DFT results

| Formula | Space group | Method | Remark | E_mix (ref. Y₃GaAlN₅ and Sc₃GaAlN₅, both Cm) [meV/atom] |
|---|---|---|---|---|
| YSc2GaAlN5 | Cm | r2SCAN+rVV10 | doubtful: it includes the strain energy of another functional's geometry | 28.27 |
| monoclinic Al1 Ga1 N5 Sc1 Y2 | Cm | r2SCAN+rVV10 | doubtful: it includes the strain energy of another functional's geometry | 23.87 |